Simulation summary

ferroelectric orthorhombic hafnium(IV) oxide, Sc_Hf defect by HSE06 hybrid DFT (remark: shallow levels aren't counted) → lowest stable charge state -1 e